Q: What does PBEsol give for Ni2PtAl3 intermetallic (Cmmm)?
A: The ΔHf is -0.76 eV atom⁻¹.

Q: What does HSE06 give for Ca2N2Cl (C2/c) (remark: doubtful: it includes the strain energy of another functional's geometry)?
A: The ΔHf is -1.19 eV atom⁻¹.

Task: estimate the r2SCAN result for MgZn5S4Te2 (R3).
Answer: ΔHf -0.91 eV atom⁻¹

Q: What does BLYP give for Al2BN2Sb (P3m1) (remark: doubtful: it includes the strain energy of another functional's geometry)?
A: The ΔHf is -0.46 eV atom⁻¹.